Zr3Hf4C3N4 (space group I4mm), +2% axial strain in the [100] direction; PET-MAD-S 1.6 (machine-learned potential); E_strain 4.856 meV per atom; uniaxial normal stress (compression negative) 6.426 GPa
In3ScO6 (space group R3), -2% axial strain in the [11-20] direction; MACE-MPA-0 (machine-learned potential); E_strain 2.896 meV per atom; uniaxial normal stress (compression negative) -3.490 GPa
CdAg2 (space group I4/mmm), (001) in-plane biaxial strain of +1.5%; PET-OMAD-S (machine-learned potential); E_strain 0.962 meV per atom; average in-plane stress (tensile positive) 0.639 GPa
TaScB2 (space group Pmn2_1), uniaxial strain ∥ [010]: +1.5%, transverse dimensions constant; PET-MAD-S 1.6 (machine-learned potential); E_strain 2.856 meV per atom; uniaxial normal stress (compression negative) 5.003 GPa
CoNiSi4 (space group I41/amd), +1.6% uniaxial strain along [110]; MACE-MPA-0 (machine-learned potential); E_strain 1.981 meV per atom; uniaxial normal stress (compression negative) 3.013 GPa
orthorhombic Ni2Ge, (010) in-plane biaxial strain of -1.5%; CHGNet 0.3.0 (machine-learned potential); E_strain 1.700 meV per atom; average in-plane stress (tensile positive) -1.737 GPa
anhydrite (CaSO4) (space group Cmcm), +0.8% axial strain in the [100] direction; DFT (PBEsol); E_strain 0.149 meV per atom; uniaxial normal stress (compression negative) 0.916 GPa
ReMo2WS8 (space group Pmm2), -1.5% axial strain in the [001] direction; PBE+D3(BJ); E_strain 2.422 meV per atom; uniaxial normal stress (compression negative) -2.972 GPa
GaN, (0001) in-plane biaxial strain of -0.75%; DFT (PBE); E_strain 1.595 meV per atom; average in-plane stress (tensile positive) -2.997 GPa
Fe3CrO6 (space group R3), (0001) in-plane biaxial strain of +1%; PET-OMat-S (machine-learned potential); E_strain 2.332 meV per atom; average in-plane stress (tensile positive) 3.511 GPa
Re7W (space group Pmmm), +1.5% axial strain in the [100] direction; EAM (force field); E_strain 4.068 meV per atom; uniaxial normal stress (compression negative) 5.760 GPa
Ga3PAsSb (space group Imm2), +1.2% axial strain in the [001] direction; DFT (PBEsol); E_strain 0.751 meV per atom; uniaxial normal stress (compression negative) 0.922 GPa
InAs, -0.75% axial strain in the [111] direction; PET-OMat-S+D3(BJ) (machine-learned potential); E_strain 0.452 meV per atom; uniaxial normal stress (compression negative) -0.659 GPa
AgCsF3 perovskite (space group I4/mcm), uniaxial strain ∥ [110]: +2.25%, transverse dimensions constant; PET-MAD-S 1.6 (machine-learned potential) (remark: doubtful); E_strain 1.225 meV per atom; uniaxial normal stress (compression negative) 0.905 GPa
AgSrSF (space group P4/nmm), uniaxial strain ∥ [001]: -3.6%, transverse dimensions constant; PET-OMAD-S (machine-learned potential); E_strain 5.926 meV per atom; uniaxial normal stress (compression negative) -2.987 GPa
inverse perovskite SnCa3O, +0.75% axial strain in the [001] direction; CHGNet 0.3.0+D3(BJ) (machine-learned potential); E_strain 0.181 meV per atom; uniaxial normal stress (compression negative) 0.315 GPa
MnBe2 (space group P6_3/mmc), (0001) in-plane biaxial strain of -0.8%; PET-MAD-S 1.6 (machine-learned potential); E_strain 1.511 meV per atom; average in-plane stress (tensile positive) -3.713 GPa
NbTiLaKO6 (space group F-43m), +1.6% axial strain in the [111] direction; PET-MAD-S 1.6 (machine-learned potential); E_strain 1.466 meV per atom; uniaxial normal stress (compression negative) 2.575 GPa
ZrPbO3 (space group P4mm), (100) in-plane biaxial strain of -1.5%; CHGNet 0.3.0 (machine-learned potential); E_strain 4.003 meV per atom; average in-plane stress (tensile positive) -2.854 GPa
θ-Al2O3 (space group C2/m), (001) in-plane biaxial strain of -3%; DFT-LDA; E_strain 16.28 meV per atom; average in-plane stress (tensile positive) -8.023 GPa
TiO2 (space group P3_121), (0001) in-plane biaxial strain of -2%; GFN1-xTB (tight binding) (remark: doubtful); E_strain 2.554 meV per atom; average in-plane stress (tensile positive) -1.189 GPa
NbTaTiC3 (space group P3m1), (10-10) in-plane biaxial strain of +1.5%; MACE-MPA-0 (machine-learned potential); E_strain 9.392 meV per atom; average in-plane stress (tensile positive) 8.986 GPa
Hf2ZrSnSe8, sheet, -1% biaxial strain in its plane; DFT (PBEsol); E_strain 2.153 meV per atom; average in-plane stress (tensile positive) -0.826 N/m
ordered Mg0.5Zn0.5F2 (space group Cmmm), shear strain of +4.5% between the [010] and [001] directions; SevenNet-l3i5 (machine-learned potential); E_strain 3.139 meV per atom; shear stress τ 1.900 GPa
Ti2Ni2GeSi (space group P21/m), -1% biaxial strain in the (010) plane; PET-OMat-S (machine-learned potential); E_strain 1.842 meV per atom; average in-plane stress (tensile positive) -2.119 GPa
SnMgN2 (space group P3m1), (11-20) in-plane biaxial strain of -1.6%; WC; E_strain 4.631 meV per atom; average in-plane stress (tensile positive) -3.214 GPa
Zr2LaKO6 (space group Pmma), (001) in-plane biaxial strain of -1.5%; DFT (PBE); E_strain 5.873 meV per atom; average in-plane stress (tensile positive) -4.287 GPa
Si2GeO6 (space group C222), -1% axial strain in the [100] direction; PBEsol+D3; E_strain 0.462 meV per atom; uniaxial normal stress (compression negative) -0.999 GPa
Tl2TaNbO6 (space group P4/mmm), +3% uniaxial strain along [110], other dimensions held; MACE-MPA-0+D3(BJ) (machine-learned potential); E_strain 11.43 meV per atom; uniaxial normal stress (compression negative) 8.768 GPa
AlInTi4C2 (space group P-6m2), (0001) in-plane biaxial strain of -3%; PET-OMAD-S (machine-learned potential); E_strain 25.61 meV per atom; average in-plane stress (tensile positive) -9.996 GPa
ordered AlAs0.5Sb0.5 (space group P3m1), -1% axial strain in the [0001] direction; PET-OMat-S+D3(BJ) (machine-learned potential); E_strain 0.943 meV per atom; uniaxial normal stress (compression negative) -1.165 GPa
FeMnB8 (space group P2/m), -3% axial strain in the [001] direction; PET-OMat-S (machine-learned potential); E_strain 15.88 meV per atom; uniaxial normal stress (compression negative) -24.35 GPa